Computed values

crystal & system & functional & remark & BE(Zn 2p3/2) relative to E$_{vac}$ of the surface prior to adsorption (single-line experimental calibration) [eV] \\
\hline
clean wurtzite ZnO(10$\bar{1}$0) & surface Zn atom (bonded to 3 O, and to Br of the adsorbate; level with the adsorbate-free surface's top heavy atom; Zn-O 1.89 to 1.99 Å, Zn-adsorbate Br 2.59 Å) beside reacted HBr (split into Br (on Zn) and H (on O)), coverage 0.75 per nm² & r2SCAN ΔSCF on r2SCAN+rVV10 geometries & its lab check passed, but had no case like this; its calibration, in a metal, may not carry over; other products may be lower & 1026.43 \\